Computed values

Calculations on the point defect F_{As} in zinc-blende InAs [No. 216] (neutral charge state, relaxed off-site F, interstitial-vacancy-like configuration) with GGA-PBEsol (remark: the host's gap nearly or wholly closes in this functional; rough, as an atom is too loosely held to be harmonic) yield a longitudinal force constant between F and each of the 2 nearest In atoms neighboring it or its starting site of 3.0 eV/Å² and a F–In stretching force constant for the 3rd to 4th nearest In among the neighbors of F and of its initial site of -0.2 eV/Å².